Calculated properties

Task: estimate the PBE0@PBE result for a sheet of BiSb3Se2Te4 (space group Cm, No. 8) (1-layer-thick film).
Answer: computed minimum direct band gap 1.898 eV

Task: estimate the PW91 result for a neutral Ta-on-Zr antisite in ZrTa2C3 (space group P-3m1) (24-atom cell).
Answer: density of states within about 0.4 eV of the Fermi energy 0.311 states/eV per atom